| formula | space group | system | method | result |
|---|---|---|---|---|
| Cu4In3Sn3BiSb | Pm | - | DFT (PBEsol) | DOS within ~0.4 eV of E_F 0.374 states/eV per atom; mixing enthalpy with respect to R3m Cu4In3Sn3Sb2 and R3m Cu4In3Sn3Bi2 -0.500 meV/atom |
| TiCr2TeS5 | Cm | - | r2SCAN+rVV10 | DOS within ~0.4 eV of E_F 0.389 states/eV per atom; spin polarization ratio near the Fermi energy 46.48 %; maximum site-projected spin moment 2.819 μB |
| Ba2GaSn6 | Fm-3m | Al substituting for Ga, 1 in 4 | DFT (PBEsol) | DOS within ~0.4 eV of E_F 0.546 states/eV per atom |
| Sc2HfZn6 | P6/mmm | neutral Hf-on-Sc antisite, 27-atom cell | HSE06 hybrid DFT | DOS within ~0.4 eV of E_F 0.506 states/eV per atom |
| Y2Pt5Cu5 | Pmmm | neutral Pt-on-Y antisite (6-fold site), 24-atom cell | HSE06 hybrid DFT | DOS within ~0.4 eV of E_F 0.321 states/eV per atom |
| Sc3Cu7Zn2 | R-3m | - | DFT-LDA | DOS within ~0.4 eV of E_F 0.698 states/eV per atom |
| LaY4Cu5 | P4/mmm | substitutional Lu on the Y site (Lu_Y) (site 2 of 2), 1 in 16 | optPBE-vdW | DOS within ~0.4 eV of E_F 0.790 states/eV per atom |
| Pd2Ni3GeSi3 | Amm2 | neutral missing Ge atom (V_Ge), 36-atom cell | HISS | DOS within ~0.4 eV of E_F 0.260 states/eV per atom |
| Au2In | Cmc21 | Cd substituting for In, 1 in 12 | r2SCAN meta-GGA | DOS within ~0.4 eV of E_F 0.288 states/eV per atom |
| MgNi2In | P4/mmm | - | r2SCAN-L | DOS within ~0.4 eV of E_F 0.557 states/eV per atom |
| Y8Si5As | I-4 | neutral missing Y atom (V_Y) (site 2 of 2), 28-atom cell | DFT-LDA | DOS within ~0.4 eV of E_F 0.462 states/eV per atom |
| Mg2Sc3Ni3 | P63/mcm | Au substituting for Ni, 1 in 12 | TASK | DOS within ~0.4 eV of E_F 0.702 states/eV per atom |
| Y3BiTe2 | C2/m | - | r2SCAN meta-GGA | DOS within ~0.4 eV of E_F 0.452 states/eV per atom |
| Ti9ZnIn2 | P4/mmm | - | EV93 | DOS within ~0.4 eV of E_F 1.278 states/eV per atom |
| SrPt2ZnIn | I-4m2 | neutral In-on-Sr antisite, 25-atom cell | HSE06 hybrid DFT | DOS within ~0.4 eV of E_F 0.343 states/eV per atom |
| BaCu6As2 | P4/mmm | - | SCAN | DOS within ~0.4 eV of E_F 0.289 states/eV per atom |